When IrRh$_2$Zn in #119 is calculated with PBEsol, the c$_{13}$ is 211.5 GPa, the c$_{33}$ is 366.4 GPa, the c$_{44}$ is 154.6 GPa, the unscreened plasma energy averaged over polarisation directions is 4.765 eV, the ω$_p$ (basal plane) is 5.251 eV and the c-axis Drude plasma frequency is 3.599 eV.
When C$_2$ClNO in #2 (under 1.5 GPa pressure) is calculated with PET-OMAD-S+D3(BJ) (machine-learned potential) (remark: without LO-TO splitting), the maximum zone-center phonon frequency (no LO-TO splitting) is 2263 1/cm.
When BaSbSi in #187 is calculated with AM05, the ΔH$_f$ is -0.43 eV per atom.
When Ni$_2$TaPO$_7$ in #8 is calculated with PBEsol (remark: not the ground state), the net magnetic moment μ is 0.36 μB/atom.
When BaLaH$_5$ in #15 is calculated with r²SCAN, the cell volume per atom is 16.2 Å³ per atom.
When Cs$_2$Pd$_3$Se$_4$ in #69 is calculated with rMS-RPBEl (remark: doubtful: it relaxed to a cell whose proportions differ from the given one's by over 8%), the calculated smallest direct gap is 1.569 eV.
When PdNiSn$_4$ in #123 (lattice fixed to that of PdAuSn$_4$) is calculated with HISS+SOC, the electronic density of states near the Fermi level (within about 0.2 eV) is 0.339 states/eV per atom.
When Li$_2$O in #136 (initial structure: P42/mnm) is calculated with LDA (remark: doubtful: it includes the strain energy of another functional's geometry), the energy per atom referenced to the Fm-3m structure is 78.53 meV/atom.
When Cu$_2$SiS$_3$ in #36 (uniaxial ε_[100] = +2%, ε$_⊥$ = 0) is calculated with r²SCAN, the total energy per atom referenced to zero strain is 3.012 meV/atom and the axial stress under uniaxial loading (tensile positive) is 2.735 GPa.
When ZrTa2NbSi2 in Cm is calculated with MACE-MPA-0 (machine-learned potential), the ΔH$_f$ is -0.62 eV per atom.
We ran HSE06 on CsRbAuF$_6$ in #8 (under biaxial strain of +2% in the (010) plane) (remark: doubtful: the average over energy may be far from the value at the Fermi level itself, and can even change the other way) and found that its electronic density of states near the Fermi level (within about 0.2 eV) is 0.582 states/eV per atom.
We ran AM05 on Sc2Ti4O11 in C2/m (remark: doubtful) and found that its average electron effective mass is 2.02 m_0.
When La$_2$PtMgN in #123 is calculated with PBEsol, the c$_{33}$ is 167.2 GPa, the c$_{44}$ is 44.86 GPa, the polycrystalline Poisson's ratio ν (Hill average) is 0.282, the longitudinal wave velocity of the polycrystalline aggregate is 4.361 km/s, the shear sound speed (polycrystalline) is 2.401 km/s and the Debye temperature Θ$_D$ from the average sound velocity is 289.7 K.
When W in #223 (under biaxial strain of +2.4% in the (110) plane) is calculated with EAM (force field), the total energy per atom referenced to zero strain is 18.35 meV/atom and the average in-plane stress (σ$_{xx}$ + σ$_{yy}$)/2 (tensile > 0) is 8.309 GPa.
We ran r²SCAN on Si3GeO8 in P1 and found that its static dielectric constant κ is 4.0.
We ran rSCAN on BaSr$_2$Al$_3$Sn$_3$H$_3$ in #146 and found that its calculated smallest direct gap is 1.412 eV.
We ran r²SCAN on Sn$_2$Ge$_9$Si in #156 and found that its ΔH$_f$ is 0.06 eV per atom.
We ran vdW-DF3-opt2 on HfTi$_2$ in #191 (lattice fixed to that of HfZr$_2$) and found that its lowest zone-center optical phonon frequency (negative if imaginary) is 69.41 1/cm.
When Zn$_2$AlBiO$_6$ in #146 is calculated with PBEsol, the direction-averaged hole mass m$_h$ (harmonic mean) is 2.170 m_0, the isotropic shear modulus μ (Hill approximation) is 47.51 GPa, the Hill-averaged Young's modulus is 129.6 GPa, the c$_{11}$ is 295.6 GPa and the c$_{12}$ is 137.8 GPa.
We ran OFR2 on Sc2N in P63mc (+1.2% biaxial strain in the (11-20) plane) and found that its cell volume per atom is 16.1 Å³ per atom.
We ran r²SCAN on HgMgSe2 in Pmc21 and found that its lowest zone-center optical phonon frequency (negative if imaginary) is 20.91 1/cm.
When ZnGeO$_3$ in #2 (lattice fixed to that of ZnTiO$_3$) is calculated with PBEsol (remark: without LO-TO splitting), the maximum zone-center phonon frequency (no LO-TO splitting) is 785 1/cm.
When BaZn$_3$Al$_4$ in #123 is calculated with PET-MAD-S 1.6 (machine-learned potential), the ΔH$_f$ is -0.19 eV per atom.
We ran PBEsol on Mg$_2$AgAu$_4$ in #139 and found that its cell volume per atom is 18.4 Å³ per atom.